[r²SCAN+rVV10] amorphous Al2O3 with 7.2 OH per nm², surface Al atom (bonded to 5 O, and to N of the adsorbate; 1.8 Å below the adsorbate-free surface's top heavy atom) beside intact adsorbed HNEt2, coverage 0.90 per nm² (remark: one small patch, and a learned potential made the glass; the surface is metastable, as it has a lower form): smallest bonded Al–O distance = 1.83 angstrom, longest Al-O bond distance = 2.20 angstrom, surface–adsorbate Al–N bond length = 2.08 angstrom